Computed values

Cu1 Pt1 (space group #99), [100] axis strained uniaxially by -4.5% by PET-OMAD-S (machine-learned potential) -> energy relative to the unstrained cell 22.88 meV/atom, uniaxial stress, positive in tension -13.79 GPa